| crystal | space group | case | theory | result |
|---|---|---|---|---|
| Si2GeSn | P3m1 | uniaxial strain ε = -2.25% along [1-100] | GFN1-xTB (tight binding) | lowest optical phonon at the zone centre (negative if imaginary) 48.70 cm⁻¹ |
| VPtS2Se2 | P3m1 | lattice parameters set to SnPtS2Se2 values | PBE+D3(BJ) | density of states within about 0.4 eV of the Fermi level 0.552 states/eV per atom; spin polarisation near the Fermi level 75.00 %; largest spin moment on one atom 1.437 μB |
| SnPbSi4Ge6 | Pm | -1.5% biaxial strain in the (010) plane | DFT-r2SCAN | lattice constant a 5.692 Å; lattice constant b 4.105 Å; lattice constant c 12.01 Å; density 5.173 g/cm³; mean distance to the nearest neighbour 2.403 Å; shortest distance from Ge to its first shell of neighbours 2.376 Å |
| ScGaB2N4 | P-42m | uniaxial strain ε = -0.8% along [110] | DFT-PBEsol | mean transverse strain 0.165 % |